Simulation summary

Within r²SCAN on r²SCAN+rVV10 geometries, one CO2 molecule in Si28B6P4O75 model of BPSG with three B and two P for every 14 Si (site: bottleneck of one cell, ring atoms: 4 Si, 1 B, 2 P, 7 O, center to nearest atom of undisturbed glass: 1.7 Å, closest contact: C–O 2.40 Å) (remark: not checked against measurements; the glass is a bond-switching model) is found to have an energy barrier for permeation from the gas phase to the highest saddle point on the most favourable path through the glass of 1.72 eV and a migration barrier from the lowest-energy site to the highest saddle point on the most favorable path through the glass of 1.82 eV.
Within CCSD(T)//ωB97X-D3(BJ), the gas-phase dissociative ionization e⁻ + GeEtCl2 → GeEtCl⁺ + Cl + 2 e⁻ (remark: not checked against measurements) is found to have a 0 K thermochemical limit for the reaction of 11.19 eV.
A vacancy on the carbon sublattice neighboring substitutional fluorine on the carbon site in 4H-SiC (lowest-energy configuration for each charge state) was studied in HSE06 hybrid DFT (remark: a charge isn't stable at this strain; not checked against measurements), where its change in defect formation energy at -1.5% volumetric strain under hydrostatic deformation, charge state 0 equals 78 meV, its change in defect formation energy at -2% biaxial strain in the (001) plane for charge state 0 equals -1 meV and its change in defect formation energy at -1% strain under uniaxial stress along [100] for charge state 0, most favorable orientation equals -70 meV.
the gas-phase dissociation AlH3(C2H4) → AlH2(C2H4) + H was studied in B2GP-PLYP-D3(BJ)//ωB97X-D3(BJ) (remark: not checked against measurements), where its bond dissociation energy at 0 K equals 2.79 eV.
the reaction Al(CH3CH(CH2)CH3)3Cl* + Ti(CH3)Cl2* → Al(CH3CH(CH2)CH3)2Cl* + Ti(CH3CH(CH2)CH3)(CH3)Cl2* on Al-terminated γ-TiAl(110) was studied in optB88-vdW//rev-vdW-DF2 (remark: this method puts whole depositions too far uphill), where its reaction energy E_rxn, non-interacting separate adsorbates equals -0.43 eV.
EuGe2-type CaSi2 (space group P-3m1) (r2SCAN structure) was studied in DFT (PBEsol), where its resistivity–mean free path product for transport along a, constant-λ approximation equals 27.5 ×10⁻¹⁶ Ω m², its ρ₀λ product along c (constant mean free path approximation) equals 49.5 ×10⁻¹⁶ Ω m² and its product of bulk resistivity and electron mean free path ρ0λ (constant λ, conductivity averaged over directions) equals 32.3 ×10⁻¹⁶ Ω m².
Substitutional magnesium on the aluminum site in monoclinic YAl3N4 (space group Cm, #8) (atomically ordered alloy, substitution at the 2a Wyckoff site, 4 neighbouring N atoms, average site–N distance 1.95 Å) was studied in r2SCAN meta-GGA, where its dNN(Mg–N) at q = +1 equals 2.03 Å and its off-centre displacement of the Mg atom at charge +1 equals 0.55 Å.
Within a collision-limit estimate on ωB97M(2)//PBE0-D3(BJ) with Lindemann falloff, the gas-phase reaction Ti(N(CH3)2)3Cp → Ti(N(CH3)2)3 + Cp (remark: not checked against measurements) is found to have a log10 of the upper-bound rate coefficient in s⁻¹ (300 °C, 100 Pa N2 buffer gas) of -12.3.
gaseous TaCl5(NCMe) (name: (acetonitrile)pentachlorotantalum) was studied in ωB97X-D3(BJ), where its maximum Cl–Ta–N valence angle equals 180 °.
Within r²SCAN+rVV10 with HSE06 band edges, nickel at an interstitial site in orthorhombic GeAsSe (space group Pnna, #52) (remark: a lower state may be missing; less sure for a partly filled d or f shell) is found to have a trap level Et − Ev (+1/0) of 0.90 eV and a trap depth Ec − Et (+1/0) of 1.37 eV.
A Zn atom (bonded to 4 O; 2.64 Å from the defect) at interstitial H (charge -1; as a hydroxyl; nearest metals Zn at 2.4 Å, Zn at 2.4 Å, Zn at 2.6 Å, Zn at 2.6 Å and Zn at 2.7 Å) in a-Ga-Zn-O (cation ratio Ga:Zn = 1:5) was studied in HSE06 on r²SCAN geometries (remark: such values missed their lab check; a learned potential made the glass; metals trap two of the electrons, and in HSE06 such forms are almost never as stable as charge +1; includes a lasting rearrangement of the glass; the sign means little, as η is near 1), where its ⁶⁷Zn quadrupole coupling constant (C_Q) equals 26.4 MHz.
Interstitial H (charge 0; as H on metal; nearest metals Zn at 1.8 Å, Zn at 1.8 Å, In at 2.1 Å, Zn at 2.9 Å and In at 3.5 Å) in amorphous oxide with a metal composition of In:Ga:Zn = 5:1:6 was studied in HSE06 on r²SCAN geometries (remark: not checked against measurements; a learned potential made the glass; the structure isn't a minimum in HSE06; this form is never the stable one in HSE06), where its standard deviation of the complete electron paramagnetic resonance line shape from hyperfine coupling to indium, gallium and hydrogen nuclei equals 25.2 mT, its standard deviation of the full EPR spectrum due to In, Ga and H hyperfine splittings excluding the largest-contributing nucleus equals 14.5 mT and its spin-density participation ratio normalised to a cell of about 160 atoms equals 0.051.